First-principles data

compound  symmetry  system  theory  result
Ba3Ag3Zn  C2/m  -  r²SCAN  phonon-limited resistivity at 300 K along the best direction in r2SCAN 55.08 μΩ cm
Ca4S3  R-3m  (0001) surface  r²SCAN+rVV10  work function 3.89 eV
CoNi  R-3m  -  r²SCAN+DMFT at 600 K with a fixed double counting  daylight transmittance of a metal's 10 nm film by DMFT 25 %; paramagnet's gap in DMFT's optics 0.0 eV; weight of the conductivity under 0.5 eV by DMFT, as a share of the bands' 71 %; absorption coefficient at 5000 nm by DMFT 54.6 per μm; reflectance at 5000 nm by DMFT 93 %; solar absorptance of a flat surface by DMFT 26.6 %
O₂RbSc  #166  -  HSE  calculated band gap 4.92 eV